First-principles data

| formula | theory | remark | result |
|---|---|---|---|
| K0.5Ag0.5NbO3/AgTa0.5Nb0.5O3 heterojunction on a (001) K0.5Ag0.5NbO3 substrate | a dielectric-dependent hybrid+SOC | this method failed a lab check: barrier for electrons | CBM of AgTa0.5Nb0.5O3 relative to K0.5Ag0.5NbO3 0.300 eV |
| film of Ta on InP(110) | r2SCAN with HSE06 band edges | this method failed a lab check: a barrier's change between two contacts on one III–V crystal; this method failed a lab check: a barrier's change between two nitrides or other such compounds on Si or Ge | n-type SBH 0.509 eV; p-type SBH 0.827 eV |